Computed values

monoclinic CaYO2Cl in C2/m, no. 12 by SevenNet-l3i5 (machine-learned potential) => formation energy -3.1 eV/atom
monoclinic BiTeO3I in P21/c, no. 14 by rVV10 => formation energy -1.2 eV/atom
orthorhombic RbInPo in Cmcm, no. 63 by hybrid DFT (HSE06) (remark: doubtful: it includes the strain energy of another functional's geometry) => formation energy -0.7 eV/atom
Ir8In in I4/mmm by MACE-MPA-0 (machine-learned potential) => formation energy 0.1 eV/atom
tetragonal Ti3RuPd4 in P4/mmm, no. 123 by r2SCAN+D3(BJ) => formation energy -0.7 eV/atom
monoclinic WCl4 in C2/m, no. 12 by DFT (LDA) (remark: doubtful: it includes the strain energy of another functional's geometry) => formation energy -1.1 eV/atom; vs expt.: formation enthalpy = -443 kJ/mol, or -0.918 eV/atom (298 K)
NbMoWPt2Si6 in Cm by DFT (PBEsol) => formation energy -0.4 eV/atom
rhombohedral K2Rb2CdP2 in R3m, no. 160 by PET-OMat-S (machine-learned potential) => formation energy -0.3 eV/atom
orthorhombic Ir4SiGe in Pmn21, no. 31 by hybrid DFT (HSE06) => formation energy -0.4 eV/atom
orthorhombic BaPt3As in Cmcm, no. 63 by hybrid DFT (HSE06) (remark: doubtful: it includes the strain energy of another functional's geometry) => formation energy -0.8 eV/atom
monoclinic InGa3AlP5 in Cm, no. 8 by DFT (LDA) (remark: doubtful: it includes the strain energy of another functional's geometry) => formation energy -0.4 eV/atom
tetragonal Ti3TaMn2 in P4/mmm, no. 123 by hybrid DFT (HSE06) (remark: doubtful: it includes the strain energy of another functional's geometry) => formation energy 0.3 eV/atom
TaPt8 in I4/mmm by SG4 (remark: doubtful: it includes the strain energy of another functional's geometry) => formation energy -0.4 eV/atom
hexagonal Ba3SnN in P63/mmc, no. 194 by hybrid DFT (HSE06) (remark: doubtful: it includes the strain energy of another functional's geometry) => formation energy -0.6 eV/atom
cubic SnS2 in Fd-3m, no. 227 by WC => formation energy -0.4 eV/atom; vs expt.: SnS2 (P-3m1): formation enthalpy = -167 kJ/mol (298 K)
tetragonal VNi2Al in P4/mmm, no. 123 by hybrid DFT (HSE06) (remark: doubtful: it includes the strain energy of another functional's geometry) => formation energy -0.4 eV/atom
δ-Pd2Al3 in P-3m1, no. 164 by hybrid DFT (HSE06) (remark: doubtful: it includes the strain energy of another functional's geometry) => formation energy -0.9 eV/atom
tetragonal Ti4Ru5Al in P4/mmm, no. 123 by DFT (PBEsol) => formation energy -0.8 eV/atom
orthorhombic PdZn5 in Amm2, no. 38 by rev-vdW-DF2 (remark: doubtful: it includes the strain energy of another functional's geometry) => formation energy -0.2 eV/atom
monoclinic WMo2S3Te3 in Cm, no. 8, 2D sheet, 1 monolayer by r2SCAN+D3(BJ) => formation energy -0.5 eV/atom
monoclinic IrSnSe4 in C2/m, no. 12, 2D sheet, 1 monolayer by PET-OMAD-S (machine-learned potential) (remark: doubtful: it includes the strain energy of another functional's geometry) => formation energy -0.3 eV/atom
monoclinic Hf4PdPtNi2Si4 in Pm, no. 6 by DFT (LDA) => formation energy -0.9 eV/atom
SrAu2SiSe4 in I222 by PET-OMAD-S (machine-learned potential) (remark: doubtful: it relaxed to a cell whose proportions differ from the given one's by over 8%) => formation energy -0.7 eV/atom
hexagonal Ti3Ir2RhIn3 in P-62m, no. 189 by hybrid DFT (HSE06) => formation energy -0.7 eV/atom
cubic Zr3Au2Al in Fd-3m, no. 227 by DFT (LDA) (remark: doubtful: it includes the strain energy of another functional's geometry) => formation energy -0.5 eV/atom
BaBiCuS3 in Cmcm by MS2 (remark: doubtful: it includes the strain energy of another functional's geometry) => formation energy -1.0 eV/atom
tetragonal TbTi2Ga4 in I4/mmm, no. 139 by PET-OMat-S (machine-learned potential) => formation energy -0.5 eV/atom
monoclinic TaPtSe3Te in Cm, no. 8, 2D sheet, 1 monolayer by r2SCAN+D3(BJ) => formation energy -0.4 eV/atom
trigonal ZrNiAuAl in P-3m1, no. 164 by r2SCAN+rVV10 => formation energy -0.6 eV/atom
triclinic CuAg3Bi2O8 in P-1, no. 2 by DFT (r2SCAN) => formation energy -0.6 eV/atom
monoclinic Co5Ni2 in C2/m, no. 12 by PET-OMat-S (machine-learned potential) => formation energy 0.0 eV/atom
rhombohedral Ba3Be3As2PH3 in R3, no. 146 by SevenNet-l3i5 (machine-learned potential) => formation energy -0.7 eV/atom